ScPb2NbO6 (scandium lead niobium oxide) [Pmm2, No. 25] by r2SCAN meta-GGA => average volume per atom 13.9 Å3/atom
InGaS3 (indium gallium sulfide) [R3c, No. 161] by revPBE => enthalpy of formation -0.50 eV atom⁻¹
ordered AlP0.5As0.5 [Cm, No. 8] by PET-OMAD-S (machine-learned potential) => bulk elastic modulus 76 GPa
rock-salt germanium carbide [Fm-3m, No. 225] by GFN1-xTB (tight binding) => DOS within ~0.2 eV of E_F 0.477 states/eV per atom, mean Fermi speed 5.472 10⁵ m/s, relative energy E_rel (reference: R3m structure) 959.2 meV atom⁻¹